Calculated properties

| Formula | Space group | Case | Method | Remark | Result |
|---|---|---|---|---|---|
| molybdenum disilicide (MoSi2) | No. 139 | Zr_Si defect | r²SCAN | not checked against measurements | ΔE_f relative to the most stable Zr site (Mo-rich limit set by E_f = 0 for a native defect) 0.00 eV; ΔE_f relative to the most stable Zr site (Si-rich limit set by E_f = 0 for a native defect) 5.94 eV; defect formation energy relative to the lowest-energy Zr site, with chemical potentials halfway between their extremes 1.51 eV |
| CoSi2 | Fm-3m | off-center Zr on Co's site | GGA-PBEsol | not checked against measurements | ΔE_f relative to the most stable Zr site (Co-rich limit set by E_f = 0 for a native defect) 1.63 eV; ΔE_f relative to the most stable Zr site (Si-rich limit set by E_f = 0 for a native defect) 0.65 eV; defect formation energy relative to the lowest-energy Zr site, with chemical potentials halfway between their extremes 1.08 eV |
| titanium disilicide (TiSi2) | No. 70 | Zr_Ti defect, lattice parameters ordered a < b < c | r²SCAN | not checked against measurements | ΔE_f relative to the most stable Zr site (Ti-rich limit set by E_f = 0 for a native defect) 0.00 eV; ΔE_f relative to the most stable Zr site (Si-rich limit set by E_f = 0 for a native defect) 0.00 eV; defect formation energy relative to the lowest-energy Zr site, with chemical potentials halfway between their extremes 0.00 eV |